{"compound": "Cd5S3Se2", "space_group": "R3m", "system": "+1.5% [0001] uniaxial strain, lateral dimensions fixed", "method": "PBEsol", "hole mass (harmonic mean over directions) [m_e]": 0.234, "energy relative to the unstrained cell [meV/atom]": 1.278, "uniaxial stress, positive in tension [GPa]": 1.345}
{"compound": "CdGa2GeN4", "space_group": "I-4", "system": "-0.75% biaxial strain in the (001) plane", "method": "PBEsol", "remark": "doubtful", "hole mass (harmonic mean over directions) [m_e]": 0.304}
{"compound": "Ga3PAs2", "space_group": "Imm2", "method": "PBEsol", "hole mass (harmonic mean over directions) [m_e]": 0.118, "shear modulus (Hill average) [GPa]": 46.44, "Young's modulus (Hill average) [GPa]": 115.3, "Poisson's ratio (Hill average)": 0.241, "Vickers hardness (empirical estimate) [GPa]": 7.013}
{"compound": "W3MoO12", "space_group": "P4", "system": "(001) plane strained biaxially by -2%", "method": "PBE", "remark": "doubtful", "hole mass (harmonic mean over directions) [m_e]": 1.589}
{"compound": "InGaAlP3", "space_group": "Cm", "system": "P = 4 GPa", "method": "RPBE+D3", "hole mass (harmonic mean over directions) [m_e]": 0.287}
{"compound": "NaMgAlSe3", "space_group": "C2/c", "method": "PBEsol", "remark": "doubtful", "hole mass (harmonic mean over directions) [m_e]": 0.644}
{"compound": "SnSi4Ge5", "space_group": "Cm", "system": "+2.4% [001] uniaxial strain, lateral dimensions fixed", "method": "PBE+rVV10L", "remark": "doubtful: the gap is so narrow that the bands may be inverted", "hole mass (harmonic mean over directions) [m_e]": 0.094}
{"compound": "LuAgF4", "space_group": "R-3m", "method": "PBE", "remark": "doubtful", "hole mass (harmonic mean over directions) [m_e]": 4.175}